DFT results

crystal	case	method	remark	parent bulk phase energy with the monoclinic (P21/c) bulk set to zero [meV per cation]
t-Hf0.5Zr0.5O2 (110) slab in vacuum (P42/nmc, 6 cation layers)	3.6 x 3.6 x 5.2 Å reference cell for hkl, interleaved Hf and Zr planes, top and bottom surfaces each with 2 HF adsorbed per 26 Å² cell	HSE06 on r2SCAN+rVV10 geometries	not checked against measurements	124.8
t-ZrO2 (101) slab in vacuum (P42/nmc, 2 cation layers)	bare slab, lateral cell dimensions optimized, areas based on the original cut, indices in the 3.6 × 3.6 × 5.2 Å basis	HSE06 on r2SCAN+rVV10 geometries	not checked against measurements	95.3
a free-standing (001) film of 8 cation layers cut from polar orthorhombic (Pca21) HfO2	polar axis c, with 2 H2O taken up on each face per 26 Å² cell, faces named by its polarization as cut	one-shot HSE06 on r2SCAN+rVV10 orbitals and geometries	not checked against measurements	71.9